DFT results

formula; symmetry; functional; result
C15H18FeLiN; P-1; r²SCAN+rVV10; "avg. Bader vol. (Li) 3.3 Å3; avg. Bader vol. (Fe) 10.2 Å3; avg. Bader vol. (C) 9.9 Å3; avg. Bader vol. (N) 10.6 Å3; avg. Bader vol. (H) 6.8 Å3"
TiV5Mo4; P4/mmm; r²SCAN; "imaginary part of the dielectric constant due to interband transitions at 0.5 eV 127; imaginary part of the dielectric constant due to interband transitions at 0.75 eV 74; imaginary part of the dielectric constant due to interband transitions at 1 eV 51; imaginary part of the dielectric constant due to interband transitions at 1.25 eV 32; imaginary part of the dielectric constant due to interband transitions at 1.5 eV 27; imaginary part of the dielectric constant due to interband transitions at 2 eV 26"
CsKMg2P2; P4mm; r²SCAN with spin–orbit coupling; r²SCAN bandgap including SOC 2.02 eV
Na2Rh2US6; C2/m; r²SCAN; volume 20.5 Å³/atom